Calculated properties

| formula | symmetry | case | method | result | expt. |
|---|---|---|---|---|---|
| WTiSi2 | P4mm | - | PET-OMAD-S (machine-learned potential) | G<sub>Hill</sub> 93.67 GPa; VRH-averaged elastic modulus E 239.8 GPa; elastic stiffness constant C<sub>11</sub> 257.4 GPa; elastic stiffness constant C<sub>12</sub> 133.8 GPa; elastic stiffness constant C<sub>13</sub> 125.3 GPa; elastic stiffness constant C<sub>33</sub> 364.4 GPa | - |
| CuAlTe2 | I-42d | -0.8% biaxial strain in the (001) plane | TASK | calculated band-gap energy 2.33 eV | unstrained CuAlTe2 (chalcopyrite, I-42d): band gap 2.06 eV (300 K) |